hybrid DFT (HSE06) gives C₁₀H₈F₂O₂ (P1) a calculated VBM–CBM gap of 4.61 eV. hybrid DFT (HSE06) predicts that Pd2AuSe3 (P-3m1) has a calculated VBM–CBM gap of 0.00 eV. hybrid DFT (HSE06) gives Ba2AmRuO6 (Fm-3m) a calculated VBM–CBM gap of 0.13 eV. hybrid DFT (HSE06) gives NbCaSi₂O₇ (C2) a calculated VBM–CBM gap of 2.15 eV. hybrid DFT (HSE06) predicts that SnNi₆TeSe (I4mm) has a calculated VBM–CBM gap of 0.00 eV. hybrid DFT (HSE06) predicts that TaLa₄N₅ (I4) has a calculated VBM–CBM gap of 0.00 eV. hybrid DFT (HSE06) gives Cd₂BaF₆ (P-31m) a calculated VBM–CBM gap of 6.23 eV. hybrid DFT (HSE06) gives Pb₂BaO₂Te (P2₁/m) a calculated VBM–CBM gap of 2.18 eV. DFT (r2SCAN) predicts that Al₃CuCo₂ (P4/mmm) has a calculated VBM–CBM gap of 0.00 eV. hybrid DFT (HSE06) predicts that InKAs₂O₇ (P-1) has a calculated VBM–CBM gap of 4.79 eV. hybrid DFT (HSE06) gives PbTl₃Cs₃Cl₈ (R-3m) a calculated VBM–CBM gap of 4.41 eV. hybrid DFT (HSE06) gives CuSrS₂ (Cmcm) a calculated VBM–CBM gap of 0.00 eV. hybrid DFT (HSE06) predicts that SnAu₆Cu₂ (C2/m) has a calculated VBM–CBM gap of 0.00 eV. DFT (r2SCAN) predicts that PtRhMgY (F-43m) has a calculated VBM–CBM gap of 0.00 eV. hybrid DFT (HSE06) predicts that Cu₂YLiP₂ (P-3m1) has a calculated VBM–CBM gap of 0.00 eV. r2SCAN+rVV10 gives In₂BaAs₂ (P6₃/mmc) a calculated VBM–CBM gap of 0.00 eV. hybrid DFT (HSE06) gives Ti₃Li₂S₆ (C2/m) a calculated VBM–CBM gap of 0.59 eV. DFT (r2SCAN) gives Nb4Mn5Al (P4/mmm) a calculated VBM–CBM gap of 0.00 eV. DFT (r2SCAN) predicts that Al₅Pd₄Ir (P4/mmm) has a calculated VBM–CBM gap of 0.00 eV. hybrid DFT (HSE06) predicts that Np₂PaRb₃Se₆ (C2/m) has a calculated VBM–CBM gap of 0.00 eV. hybrid DFT (HSE06) predicts that Na₂C₆O₄Br₂·4H₂O (P-1) has a calculated VBM–CBM gap of 2.34 eV. DFT (r2SCAN) predicts that Co₈Ti (I4/mmm) has a calculated VBM–CBM gap of 0.00 eV. hybrid DFT (HSE06) predicts that CrIrO4 (Cmmm) has a calculated VBM–CBM gap of 0.00 eV. hybrid DFT (HSE06) gives VBaS₃ (Pnma) a calculated VBM–CBM gap of 2.03 eV. hybrid DFT (HSE06) predicts that Ru₃SrO₁₂ (R3c) has a calculated VBM–CBM gap of 0.00 eV. r2SCAN+rVV10 gives HfHgRb₂I₆ (R-3) a calculated VBM–CBM gap of 1.79 eV. hybrid DFT (HSE06) gives CoBi₂O₆ (P321) a calculated VBM–CBM gap of 0.00 eV. hybrid DFT (HSE06) predicts that C₁₁H₉N₅S (P-1) has a calculated VBM–CBM gap of 2.54 eV. hybrid DFT (HSE06) gives IrFeRbO₆ (C2) a calculated VBM–CBM gap of 1.66 eV. r2SCAN+rVV10 predicts that C₃₂H₂₂O₂ (P-1) has a calculated VBM–CBM gap of 1.39 eV. hybrid DFT (HSE06) gives C20H26N4O6 (P-1) a calculated VBM–CBM gap of 4.59 eV. hybrid DFT (HSE06) gives Bi₂Ba₅AsO (Cmc2₁) a calculated VBM–CBM gap of 0.00 eV.